DFT results

With M11-L, we obtain for Li2RuIrNi2Ga2 (space group No. 115) (1 + 1 superlattice) a density of states within about 0.4 eV of the Fermi level of 0.463 states/eV per atom. With PBEsol+SOC, we obtain for GdYAl4 (space group No. 216) (1 + 1 superlattice) a density of states within about 0.4 eV of the Fermi level of 0.589 states/eV per atom, a largest spin moment on one atom of 6.878 μB and a largest orbital moment on one atom, in size of 0.034 μB. Calculations on NbSeS (space group No. 164) (4 + 4 superlattice) with GFN1-xTB (tight binding) (remark: doubtful: it relaxed to a cell whose proportions differ from the given one's by over 8%) yield a density of states within about 0.4 eV of the Fermi level of 0.997 states/eV per atom. Calculations on WPd2Au (space group No. 166) with r2SCAN+D3(BJ)-ATM yield a density of states within about 0.4 eV of the Fermi level of 0.700 states/eV per atom. With BLYP, we obtain for L10 VRh a density of states within about 0.4 eV of the Fermi level of 1.090 states/eV per atom. With r²SCAN, we obtain for IrCd2Sn2 (space group Aea2) (1 + 1 superlattice) a density of states within about 0.4 eV of the Fermi level of 0.484 states/eV per atom. Calculations on TaOF2 (space group P4/mmm) with LDA yield a density of states within about 0.4 eV of the Fermi level of 0.442 states/eV per atom. Calculations on IrRuO4 (space group P21/c) (1 + 1 superlattice) with MS-PBEl yield a density of states within about 0.4 eV of the Fermi level of 0.552 states/eV per atom. Calculations on alpha-MoB2 (space group P6/mmm) with HSEsol yield a density of states within about 0.4 eV of the Fermi level of 0.396 states/eV per atom. With r2SCAN+SOC, we obtain for TiNb2 (space group No. 63) a density of states within about 0.4 eV of the Fermi level of 1.411 states/eV per atom. With r²SCAN, we obtain for ScPtPdCd (space group No. 119) a density of states within about 0.4 eV of the Fermi level of 0.465 states/eV per atom. With LDA, we obtain for Al6BiSbTe4 (space group No. 123) (1 + 1 superlattice) a density of states within about 0.4 eV of the Fermi level of 0.352 states/eV per atom. With r²SCAN, we obtain for Ba3PtPd4Au4 (space group No. 12) (1 + 1 superlattice) a density of states within about 0.4 eV of the Fermi level of 0.300 states/eV per atom. With LDA, we obtain for V2InC (space group No. 194) a density of states within about 0.4 eV of the Fermi level of 0.699 states/eV per atom. With vdW-DF2, we obtain for Ni2AgPb (space group No. 139) a density of states within about 0.4 eV of the Fermi level of 0.631 states/eV per atom. Calculations on In2Se (space group No. 166) with BEEF-vdW yield a density of states within about 0.4 eV of the Fermi level of 0.325 states/eV per atom.